Calculated properties

2H-MoTe₂ (P6₃/mmc, no. 194), La replacing Mo, at the chemical-potential limit giving the lowest formation energy, Δμ(La) = -4.19 eV, Δμ(Mo) = -0.2 eV (elemental references) | r2SCAN+rVV10 with HSE06 band edges (remark: the defect may not keep this charge in a larger cell; not checked against measurements) | formation energy with Fermi level at valence band top (charge +1) 4.20 eV
wurtzite CdS (P63mc), interstitial Mn, in the growth that favours it most, with chemical potentials relative to the elements of -0.76 eV for Mn | r2SCAN+rVV10 with HSE06 band edges (remark: a lower state may be missing; not checked against measurements) | formation energy with Fermi level at valence band top (charge +2) -1.49 eV | formation energy with Fermi level at valence band top (charge +1) 0.47 eV | formation energy with Fermi level in mid gap 0.74 eV
hexagonal CdSe, Rh replacing Cd, at the chemical-potential limit giving the lowest formation energy, Δμ(Rh) = 0 eV, Δμ(Cd) = -0.58 eV (elemental references) | r2SCAN+rVV10 with HSE06 band edges (remark: the defect may not keep this charge in a larger cell; not checked against measurements) | formation energy with Fermi level at valence band top (charge +3) 1.62 eV
cubic SrTiO3 (Pm-3m), Be on Ti's site, in the growth that favours it most, with chemical potentials relative to the elements of -4.85 eV for Be and -8.87 eV for Ti | r2SCAN with HSE06 band edges (remark: not checked against measurements) | formation energy with Fermi level at valence band top (charge +2) 1.04 eV | formation energy with Fermi level at valence band top (charge +1) 2.05 eV | formation energy with Fermi level at valence band top (charge 0) 3.14 eV | formation energy with Fermi level at valence band top (charge -2) 5.02 eV | formation energy with Fermi level in mid gap 1.69 eV
ZrSiO₄ (I4₁/amd, no. 141), B replacing O, each chemical potential set to the energy per atom of the pure element | HSE06 hybrid DFT (remark: not checked against measurements) | formation energy with Fermi level at valence band top (charge -2) 19.43 eV | formation energy with Fermi level at valence band top (charge -3) 25.26 eV
ordered ZnSe₀.₂₅S₀.₇₅ (P-43m, no. 215), Cu replacing Zn, ordered alloy, at the chemical-potential limit that minimizes the defect formation energy, μ_Cu = -0.15 eV and μ_Zn = -1.44 eV referenced to the elements | r2SCAN with HSE06 band edges (remark: not checked against measurements) | formation energy with Fermi level at valence band top (charge 0) 0.68 eV | formation energy with Fermi level at valence band top (charge -1) 1.72 eV
Si₂CN₄ (Aea2, no. 41), Y replacing Si, Δμ_Y = -5.13 eV, Δμ_Si = -2.98 eV, relative to the elemental phases | r2SCAN with HSE06 band edges + a polaron self-interaction correction (remark: the host itself is unstable; the chemical potentials are unsure; not converged with the cell's size; not checked against measurements) | formation energy with Fermi level at valence band top (charge 0) 3.66 eV
ordered In₀.₁₂₅Al₀.₈₇₅N (Cm, no. 8), interstitial Mn, ordered alloy, Δμ_Mn = -1.12 eV relative to the elemental phase | r2SCAN with HSE06 band edges (remark: a lower state may be missing; not checked against measurements) | formation energy with Fermi level at valence band top (charge +2) 0.50 eV | formation energy with Fermi level at valence band top (charge +1) 4.01 eV | formation energy with Fermi level at valence band top (charge 0) 7.28 eV | formation energy with Fermi level at valence band top (charge -1) 11.98 eV | formation energy with Fermi level at valence band top (charge -2) 17.14 eV | formation energy with Fermi level in mid gap 5.03 eV